Simulation summary

Crystal	Symmetry	Method	Remark	Enthalpy of formation [eV/atom]
Pt2Se3	R-3m	BEEF-vdW	-	-0.31
LiNbO3-type ZnGeO3	-	DFT-PBEsol	-	-1.62
RhPdNi2Si2	P4mm	DFT (LDA)	doubtful: it includes the strain energy of another functional's geometry	-0.74
BiAgSeTe	R-3m	GAM	doubtful: it includes the strain energy of another functional's geometry	-0.05
Sb2STe2	Cm	rev-vdW-DF2	-	-0.15
BaHfNb2O8	P-3m1	hybrid DFT (HSE06)	-	-3.13
GaAl5B2N8	P3m1	DFT-PBEsol	-	-1.12
PtAl4Ge	P4/mmm	DFT (r2SCAN)	-	-0.51
Ga3B5N6As2	Pmm2	rev-vdW-DF2	-	-0.02
V4GaPb	P4/mmm	DFT (r2SCAN)	-	0.00
CO2	P42/mnm	DFT (r2SCAN)	-	0.13
Er2SbSe	R-3m	PET-OMat-S (machine-learned potential)	-	-1.39
LiIBr2	R-3m	PET-OMat-S (machine-learned potential)	-	-0.94
Na2TaBiSe6	R-3	DFT (LDA)	doubtful: it includes the strain energy of another functional's geometry	-0.51
SrSb2Co2O7	C2	PBE+U	-	-1.82
Pd2Sn3Pb	Pn-3m	DFT (r2SCAN)	-	-0.30
Co3GaGe2	P6/mmm	DFT-PBEsol	-	-0.31
InAl3P2As2	R3m	vdW-DF2	-	-0.63
Ni4BPb	P4/mmm	DFT (r2SCAN)	-	0.02
V12Mo2SiGe	Fm-3	vdW-DF2	-	-0.10
CaCo2Si2	I4/mmm	hybrid DFT (HSE06)	-	-0.41
NbCo2Pb	Fm-3m	hybrid DFT (HSE06)	doubtful: it includes the strain energy of another functional's geometry	0.05
Ta2Nb4FeIr	Pm	DFT (r2SCAN)	-	-0.21
TaWCo6	I4mm	DFT-PBEsol	-	-0.16